Crystal  System  Method  Remark  F 1s binding energy shift relative to F bonded to B in gas-phase BF3 [eV]
hydroxylated monoclinic HfO2(001) surface (7.6 bridging OH/nm²)  F atom (bonded to B, and to Hf of the surface) of intact adsorbed BF3, coverage 0.95 per nm²  HSE06 ΔSCF on r2SCAN+rVV10 geometries  not checked against measurements  -3.52